{"formula": "In5AsP4", "sg": "I-4, No. 82", "xc": "r²SCAN+rVV10", "magnetization M [Bohr magnetons per atom]": 0.00}
{"formula": "BaLaAlGeO6", "sg": "F-43m, No. 216", "xc": "HSE06", "magnetization M [Bohr magnetons per atom]": 0.00}
{"formula": "ZnMoN2", "sg": "P63/mmc", "xc": "r²SCANh", "magnetization M [Bohr magnetons per atom]": 0.00}
{"formula": "Ti5O8", "sg": "Cm, No. 8", "xc": "r2SCAN", "magnetization M [Bohr magnetons per atom]": 0.00}
{"formula": "AlSi2C2N", "sg": "P3m1, No. 156", "xc": "HSE06", "magnetization M [Bohr magnetons per atom]": 0.00}
{"formula": "CuZn2AlTe4", "sg": "I-4, No. 82", "xc": "r2SCAN", "magnetization M [Bohr magnetons per atom]": 0.00}
{"formula": "La3TaO7", "sg": "Pnma", "xc": "r2SCAN", "magnetization M [Bohr magnetons per atom]": 0.00}
{"formula": "CuAl", "sg": "Pm-3m, No. 221", "xc": "r²SCAN+rVV10", "magnetization M [Bohr magnetons per atom]": 0.00}